Calculated properties

With r²SCAN+rVV10, we obtain for a vacuum-separated ZrO2 (111) slab containing 5 cation planes and constructed from the non-centrosymmetric orthorhombic structure (space group Pca2_1) (c-axis polarization, 5 H2O added to each side of the slab, in-plane cell area 46 Å²) (remark: not checked against measurements) an average metal–oxygen bond distance for O bonded to 3 cations at the positively poled surface of 2.12 Å, a mean net Bader charge of O coordinated to 3 metal atoms at the positive polar face of -1.32 e, an average metal–oxygen bond distance for O bonded to 4 cations at the positively poled surface of 2.21 Å, a mean net Bader charge of O coordinated to 4 metal atoms at the positive polar face of -1.35 e, an average length of the bond from OH to its 1 coordinating metal ion at the positive polar termination of 2.14 Å and a Bader charge averaged over OH species bonded to 1 cation at the surface with positive bound charge of -0.70 e.

With r²SCAN+rVV10, we obtain for a freestanding (101)-oriented tetragonal HfO2 (P42/nmc) thin film with a thickness of 10 cation layers (indexed with a = 3.6 Å, b = 3.6 Å, c = 5.2 Å, no adsorbates) (remark: not checked against measurements) an avg. bond length of surface O (CN = 3) of 2.22 Å, an average Bader charge on surface O atoms bonded to 3 cations of -1.34 e, an avg. bond length of surface O (CN = 4) of 2.19 Å and an average Bader charge on surface O atoms bonded to 4 cations of -1.33 e.

Calculations on a freestanding (101)-oriented tetragonal Hf0.5Zr0.5O2 (P42/nmc) thin film with a thickness of 5 cation layers (indices defined for lattice constants 3.6, 3.6, 5.2 Å, hafnium and zirconium occupying alternate planes, double-sided adsorption with 3 H2O per side in a 45 Å² cell) with r²SCAN+rVV10 (remark: not checked against measurements; it may have no barrier to the lower form; sensitive to the arrangement of H; only metastable) yield a mean d(M–O_3c) on the higher-E_vac face of 2.12 Å, an average net Bader charge of O with 3 cation neighbors at the face with the higher E_vac of -1.32 e, a mean d(M–O_4c) on the higher-E_vac face of 2.24 Å, an average net Bader charge of O with 4 cation neighbors at the face with the higher E_vac of -1.32 e, an average cation–OH bond length for OH coordinated to 1 cation on the higher-vacuum-level face of 2.08 Å and a mean Bader charge on OH coordinated to 1 cation on the higher-vacuum-level side of -0.69 e.

Calculations on a freestanding (100)-oriented film of θ-phase Al2O3 (C2/m, 3 cation layers thick) (indexed with a = 11.8 Å, b = 2.9 Å, c = 5.6 Å, no adsorbates) with r²SCAN+rVV10 (remark: not checked against measurements) yield a mean cation–O bond length for 3-coordinate O on the lower-vacuum-level side of 1.87 Å and a Bader charge averaged over O sites bound to 3 cations on the face of lower vacuum level of -1.66 e.